First-principles data

* clean Cu(111), reaction Ru(EtCp)(NC4H4) → C11H12NRu* + H* (by C-H scission; Ru(EtCp)(NC4H4) = (ethylcyclopentadienyl)(pyrrolyl)ruthenium) at a full inhibitor layer of butanethiol (bound by BuSH → C4H9S* + ½ H2; 6.1 per nm²), surface cell area 1.48 nm²: r²SCAN+rVV10 (remark: not checked against measurements; a surface atom is drawn up, over an unknown barrier; from a constrained structure, not a true saddle) E_TS relative to the separated reactants 4.45 eV, energy barrier with respect to the adsorbed state 4.84 eV, E_TS(inhibited) − E_TS(uninhibited), each at its best site 4.47 eV